Simulation summary

At the r2SCAN level, monoclinic Pb2RbCsSTe2 (No. 8) (+3.6% shear strain between [001] and [010]) shows a lowest optical phonon at the zone centre (negative if imaginary) of 17.65 cm⁻¹, a mean electronic relative permittivity of 6.115 and a long-wavelength refractive index (mean over directions) of 2.473.

According to r2SCAN, tetragonal sodium gallium selenide (NaGaSe2) (No. 122) has a lowest optical phonon at the zone centre (negative if imaginary) of 57.73 cm⁻¹.

According to PBEsol, NiAs-type MgTe (P63/mmc) (+1% biaxial strain in the (0001) plane) has a lowest optical phonon at the zone centre (negative if imaginary) of 92.70 cm⁻¹, a mean electronic relative permittivity of 9.091, a long-wavelength refractive index (mean over directions) of 3.015 and a birefringence (extraordinary less ordinary index) of 0.022.

At the PBEsol level, tetragonal ordered Pd4Te0.5S0.5 (No. 81) (-2.4% biaxial strain in the (001) plane, other dimensions held) shows a lowest optical phonon at the zone centre (negative if imaginary) of 66.73 cm⁻¹.

According to PET-OMat-S (machine-learned potential), cubic ordered Zr0.5Ti0.5Zn2 (No. 216) (+1.5% biaxial strain in the (001) plane) has a lowest optical phonon at the zone centre (negative if imaginary) of 93.00 cm⁻¹.

At the LDA level, InGaTe3 (P21/m) shows a lowest optical phonon at the zone centre (negative if imaginary) of 28.03 cm⁻¹.

At the r2SCAN level, tetragonal Sc2MgGeN4 (No. 121) (on the lattice of MgSc2SiN4) shows a lowest optical phonon at the zone centre (negative if imaginary) of 238.3 cm⁻¹, a mean electronic relative permittivity of 5.478, a long-wavelength refractive index (mean over directions) of 2.341 and a birefringence (extraordinary less ordinary index) of 0.028.

At the PBEsol level, orthorhombic Nb-W-Mo compound NbW2Mo9 (No. 71) (+1.5% biaxial strain in the (010) plane, other dimensions held) shows a lowest optical phonon at the zone centre (negative if imaginary) of 131.0 cm⁻¹.

According to r2SCAN, monoclinic cesium rubidium gold arsenide (Cs3RbAu2As2) (No. 6) (on the lattice of Cs3RbAu2Sb2) has a lowest optical phonon at the zone centre (negative if imaginary) of 20.00 cm⁻¹.

At the PBEsol level, tetragonal lithium zinc scandium selenide (LiZn2ScSe4) (No. 121) (on the lattice of LiZn2GaSe4) shows a lowest optical phonon at the zone centre (negative if imaginary) of 54.93 cm⁻¹.

According to AM05, hexagonal strontium rhodium phosphide (SrRhP) (No. 187) has a lowest optical phonon at the zone centre (negative if imaginary) of 106.3 cm⁻¹.

According to PBEsol, MgZr3 (Pmmn) has a lowest optical phonon at the zone centre (negative if imaginary) of 67.15 cm⁻¹, an electron-phonon coupling constant λ of 0.431 and an electrons' mean free path at 300 K of 2.663 nm.

According to PET-OMat-S (machine-learned potential), tetragonal Au-Ag compound Au2Ag3 (No. 139) (at 3 GPa) has a lowest optical phonon at the zone centre (negative if imaginary) of 74.26 cm⁻¹.

According to PET-OMat-S (machine-learned potential), orthorhombic Nb-Pt compound Nb5Pt (No. 65) has a lowest optical phonon at the zone centre (negative if imaginary) of 91.62 cm⁻¹.

At the LDA level, orthorhombic sulfurous anhydride (SO2) (No. 41) (at 3 GPa) shows a lowest optical phonon at the zone centre (negative if imaginary) of 92.05 cm⁻¹.

At the PET-MAD-S 1.6 (machine-learned potential) level, YAlTe2 (Pm) shows a lowest optical phonon at the zone centre (negative if imaginary) of 21.51 cm⁻¹.